- NiRuTiSi3 (R3m, No. 160), on the lattice of WRuNiSi3: LDA near-Fermi-level density of states (DOS, window half-width ≈ 0.2 eV) 0.484 states/eV per atom